First-principles data

formula  space group  theory  remark  formation energy from the elements [eV/atom]
MnFe6Ni7  P4/mmm  r2SCAN  doubtful: it includes the strain energy of another functional's geometry  -0.07
K₄Ba₄Hg₄BiSb₃  P4̄3m  SevenNet-l3i5 (machine-learned potential)  -  -0.63
InNbO₄ (indium niobate)  I4₁/a  HSE06  -  -2.30
ZrSSe  Cm  LDA  doubtful: it includes the strain energy of another functional's geometry  -1.62
Ba₂TiSnO₆  Fm3̄m  RPA@r²SCAN  -  -2.95
Hf2Zr2C2SO  P2/m  vdW-DF2  doubtful: it includes the strain energy of another functional's geometry  -1.62
RbNaCuAs  P2₁/m  HSE06  -  -0.42
RbCuF₃ (rubidium copper trifluoride)  I4/mcm  vdW-DF3-opt2  doubtful: it includes the strain energy of another functional's geometry  -2.19
InGaNb₂O₈  P2  SevenNet-0 (machine-learned potential)  -  -2.23
YSc₈  I4/mmm  PBEsol  -  0.05
PtTa₂S₆  C2/m  r2SCAN  doubtful: it includes the strain energy of another functional's geometry  -1.01
AgCdHgAlS₄  Ama2  r²SCAN+D3(BJ)  doubtful: it includes the strain energy of another functional's geometry  -0.67